Compound	Space group	System	Functional	Remark	Result
berndtite (SnS2)	P-3m1, No. 164	ultrathin sheet, 3-layer-thick film	PBEsol+D3(BJ)	-	hole mass (harmonic mean over directions) 1.989 m_e
SnGeBi4Te8	C2/m, No. 12	-	LDA	-	hole mass (harmonic mean over directions) 0.083 m_e
ordered CuI0.25Cl0.75	P-43m, No. 215	-	PBEsol	-	hole mass (harmonic mean over directions) 0.595 m_e; shear modulus (Hill average) 12.65 GPa; Young's modulus (Hill average) 35.35 GPa; highest zone-centre vibration of the computed cell 232.7 cm⁻¹; energy of mixing from CuI and CuCl in the F-43m structure 16.97 meV/atom; Poisson's ratio (Hill average) 0.397
MgCdZn2O4	Amm2	-	PBEsol	-	hole mass (harmonic mean over directions) 0.481 m_e; shear modulus (Hill average) 27.03 GPa; Young's modulus (Hill average) 75.13 GPa; highest zone-centre vibration of the computed cell 574.7 cm⁻¹; energy of mixing from MgZnO2 and CdZnO2 in the Cmmm structure 16.01 meV/atom; Poisson's ratio (Hill average) 0.389
InGaAlAs3	Imm2	-	PBE	doubtful: the gap is so narrow that the bands may be inverted	hole mass (harmonic mean over directions) 0.059 m_e
Ge2Bi2Te5	Cm, No. 8	-	PBE	doubtful: the gap is so narrow that the bands may be inverted	hole mass (harmonic mean over directions) 0.240 m_e
GeBiSbTe4	R3m, No. 160	-	optB88-vdW	-	hole mass (harmonic mean over directions) 0.214 m_e
As2PN5	Cm, No. 8	-	GLLB-SC	-	hole mass (harmonic mean over directions) 1.622 m_e
Sc4AlGaN6	Cmmm, No. 65	-	revTPSS	-	hole mass (harmonic mean over directions) 0.341 m_e; energy of mixing from Sc2GaN3 and Sc2AlN3 in the I4/mmm structure 1.385 meV/atom
rock-salt KF	-	-	r2SCAN	doubtful	hole mass (harmonic mean over directions) 2.885 m_e
H2NiO2	P-3m1	sheet, 3 layers	r2SCAN+rVV10	-	hole mass (harmonic mean over directions) 1.108 m_e; largest spin moment on one atom 1.686 μB
SnPtS4	P2/m, No. 10	-	PBE	-	hole mass (harmonic mean over directions) 0.497 m_e